DFT-r2SCAN gives Ti incorporated on the Ga sublattice in CuAu-I ordered InGaAs2 (In and Ga in alternate (001) planes (the real alloy is mostly random), charge +1) a mean Bader charge per atom for 4 As atoms lying 2.5 Å from the defect center of -0.88 e, a mean Bader charge per atom for 8 In atoms lying 4.2 Å from the defect center of 0.71 e and a mean Bader charge per atom for 4 Ga atoms lying 4.2 Å from the defect center of 0.68 e.
DFT-r2SCAN predicts that Y incorporated on the Ga sublattice in zinc-blende GaAs (charge 0) has a mean Bader charge per atom for 4 As atoms lying 2.7 Å from the defect center of -0.95 e, a mean Bader charge per atom for 11 Ga atoms lying 4.1 Å from the defect center of 0.67 e and a mean Bader charge per atom for 4 As atoms lying 4.7 Å from the defect center of -0.67 e.
DFT-r2SCAN predicts that cleavage through a sheet of As on Si sites in the (100) plane of Si (Fd-3m) (1.69 As per nm² or 1 per 4 primitive cells of the plane, neutral cell, cut between atomic planes 1.36 Å apart, with As on the relaxed surface after cleaving) has a partial charge on arsenic from Bader analysis of -0.70 e, a nearest As–Si separation of 2.429 Å, a vertical position of As with respect to the outermost host atom (positive outward) of 0.05 Å and a magnetic moment on the As atom of 0.01 μB.
DFT-r2SCAN gives an Al vacancy defect in B3 AlAs (charge -3) a mean Bader charge per atom for 4 As atoms lying 2.2 Å from the defect center of -1.79 e and a mean Bader charge per atom for 12 Al atoms lying 3.9 Å from the defect center of 1.96 e.